First-principles data

At the DFT (r2SCAN) level, Ti2Rh (I4/mmm) shows a mean Fermi velocity of 4.308 10⁵ m/s.
According to PET-OMAD-S (machine-learned potential), Au$_4$Pt (I4/m) ((100) in-plane biaxial strain of -1.5%) has a lowest optical phonon at the zone centre (negative if imaginary) of 83.18 cm⁻¹.
According to DFT (r2SCAN), Au$_2$P$_2$Se$_3$Te (P1) has a density of states within about 0.2 eV of the Fermi level of 0.136 states/eV per atom.
According to r2SCAN+D4, AlS$_3$Si (P$\bar{3}$1m) has a mean electron effective mass of 0.43 electron masses.
According to MACE-MPA-0 (machine-learned potential), GaNbO4 (F-43m) has a lowest optical phonon at the zone centre (negative if imaginary) of -34.65 cm⁻¹.
According to PET-MAD-S 1.6 (machine-learned potential), C$_6$HfTa$_2$W$_3$ (P4mm) has a lowest optical phonon at the zone centre (negative if imaginary) of 56.70 cm⁻¹.
At the PBEsol+SOC level, Ti3RhPt2 (P4/mmm) shows a density of states within about 0.2 eV of the Fermi level of 1.086 states/eV per atom.
According to vdW-DF-cx, VF3 (Pm-3m) has a net magnetic moment of 0.50 μB per atom.